ilmenite-type magnesium metasilicate, (0001)-plane biaxial strain: -3%, cell clamped out of plane / PBE / mean distance to the nearest neighbour 1.800 Å / shortest distance from Si to its first shell of neighbours 1.758 Å / longest distance from Si to its first shell of neighbours 1.823 Å